First-principles data

r2SCAN run on Os₃Mn on an amorphous Al₂O₃ substrate (remark: a learned potential made the glass; this method failed a lab check: effective work function on HfO₂) finished: effective work function = 4.54 eV